1. CH₃CH adsorbed on the TiSi₂ (131) facet terminated by silicon and titanium (C54 structure, a axis shortest, c axis longest): RPBE//rev-vdW-DF2 (remark: the same calculation in rev-vdW-DF2 missed its lab check) ΔE_form (ref. CH₄(g) and H₂(g)) 1.63 eV
2. O_i near the SiO₂/Si₀.₇₅Ge₀.₂₅(001) interface, Si₀.₇₅Ge₀.₂₅ strained to Si, 1.0 Å into the Si0.75Ge0.25 from interface 2, bonded to 2 Si at charge 0, Fermi level at the VBM of Si0.75Ge0.25, against O2 molecules: HISS (remark: one site in one model; not checked against measurements) defect formation energy in charge state 0 -4.08 eV
3. HCO* on hfac-precovered Ir(111) (1.9 hfac/nm²), 1.61 nm² cell, hfac: hexafluoroacetylacetonate: optB88-vdW//rev-vdW-DF2 (remark: the same calculation in rev-vdW-DF2 missed its lab check on clean surfaces) ΔE_form with CH₄, H₂O and H₂ gases as the energy reference 1.13 eV
4. SiHI2 adsorbed on Si-terminated CoSi2(111) precovered with 6.3 CH2CHCH2 per nm², 1.12 nm² cell: optB88-vdW//rev-vdW-DF2 (remark: the same calculation in rev-vdW-DF2 missed its lab check on clean surfaces; the surface itself rearranges; only a state on top of the layer, and a chemisorbed one may have been missed; the search may have missed a lower arrangement of the layer) ΔE_form with HI, SiH₄ and H₂ gases as the energy reference -0.83 eV
5. Hf(CH3OH)(MeCp)2(NH) adsorbed on Hf/N-terminated HfN(100): rev-vdW-DF2 (remark: this method missed its lab check; a pose with a barely broken bond is lower; some starts fell apart, so it may be short-lived) formation energy relative to Hf(s), CH₄(g), H₂O(g), NH₃(g) and H₂(g) 9.31 eV
6. an As vacancy near the interface of pseudomorphic In0.5Al0.5As on In0.5Ga0.5As(001), 5.1 Å into the In0.5Al0.5As from interface 1, at a site bonded to 2 Al + 2 In, Fermi level at the VBM of In0.5Ga0.5As, against grey As: r²SCAN (remark: one site in one model; includes a wider rearrangement of the stack; not checked against measurements) defect formation energy in charge state -2 4.89 eV
7. Si substituting for C close to the interface between SiO₂ and 4H-SiC(112̄0), 2.0 Å into the 4H-SiC from interface 1, at a site bonded to 4 Si, Fermi level at the VBM of 4H-SiC, against Si and graphite: r²SCAN (remark: one site in one model; includes a wider rearrangement of the stack; not checked against measurements) defect formation energy in charge state +2 1.82 eV, defect formation energy in charge state +1 2.16 eV, defect formation energy in charge state 0 2.55 eV, defect formation energy in charge state -1 5.27 eV, defect formation energy in charge state -2 8.31 eV
8. surface-bound Rh(CH₃C(O)CHC(CH₂)O)(CO)₂ on rhodium (100): optB88-vdW//rev-vdW-DF2 (remark: the same calculation in rev-vdW-DF2 missed its lab check) reaction energy to form it from solid rhodium and gaseous CH₄, H₂O and H₂ 5.76 eV